First-principles data

baddeleyite-type HfO<sub>2</sub>, Zr substitutional on Hf complexed with a N interstitial defect, charge +2, spin 1/2, about C1 symmetry, nucleus: Zr with 7 O at 2.07 to 2.29 Å and 1 N at 2.40 Å, part of the defect, 2.4 Å from the atom with the most spin by HSE06 hybrid DFT (remark: the isotropic part lacks core polarization) => axial ⁹¹Zr hyperfine coupling b (A∥ = a + 2b) 0.56 MHz
HfZrO<sub>4</sub> (space group Pc, #7), Al substitutional on Zr complexed with a W substitutional on Hf, polar orthorhombic phase, Hf and Zr in alternate (001) planes, charge -2, spin 3/2, about C1 symmetry, nucleus: Zr with 7 O at 2.02 to 2.41 Å, 3.06 Å from the atom with the most spin by HSE06 hybrid DFT (remark: hardly checked against measurements for such a metal; the isotropic part lacks core polarization) => axial ⁹¹Zr hyperfine coupling b (A∥ = a + 2b) -0.96 MHz
m-ZrO<sub>2</sub>, Nb substitutional on Zr complexed with interstitial O, charge -2, spin 1/2, about C1 symmetry, nucleus: Zr with 8 O at 2.08 to 2.52 Å, 3.39 Å from the atom with the most spin by PBEsol on HSE06 geometries (remark: hardly checked against measurements for such a metal; the isotropic part lacks core polarization) => axial ⁹¹Zr hyperfine coupling b (A∥ = a + 2b) 0.45 MHz
wurtzite AlN, S substitutional on N complexed with a Zr substitutional on Al, charge 0, spin 1, about C3v symmetry, nucleus: Zr with 4 N at 2.12 to 2.46 Å and 1 S at 2.43 Å, part of the defect and with the most spin by r2SCAN on HSE06 geometries (remark: hardly checked against measurements for such a metal; the orbital term is left out, and may be large; the isotropic part lacks core polarization; in a test radical the isotropic part was over 25% off the all-electron value) => axial ⁹¹Zr hyperfine coupling b (A∥ = a + 2b) -6.97 MHz
ZrSiO<sub>4</sub> (space group I4<sub>1</sub>/amd, #141), oxygen divacancy, charge -1, spin 1/2, about C2 symmetry, nucleus: Zr with 6 O at 2.23 to 2.32 Å, with the most spin by HSE06 hybrid DFT (remark: hardly checked against measurements for such a metal; this charge is never the stable one; the orbital term is left out, and may be large; the isotropic part lacks core polarization) => axial ⁹¹Zr hyperfine coupling b (A∥ = a + 2b) 23.3 MHz